DFT results

When RbCa₄AsO₃ [No. 187] is calculated with PBE, the volume is 25 Å³/atom.
We ran SevenNet-l3i5 (machine-learned potential) on ordered PtNiGa₁.₅Al₁.₅ [No. 6] (biaxially strained by +1.5% in the (001) plane) and found that its volume is 15 Å³/atom.